First-principles data

| Compound | Symmetry | Method | Result |
|---|---|---|---|
| CuO9Sb2Sr3 | C2/m | r2SCAN+U | unsigned on-site spin magnetic moment (Cu, w/ SOC) 0.75 Bohr magnetons |
| As8Te3 | R-3m | r2SCAN+rVV10 | ρλ product along the least favorable axis 163 ×10⁻¹⁶ Ω m² |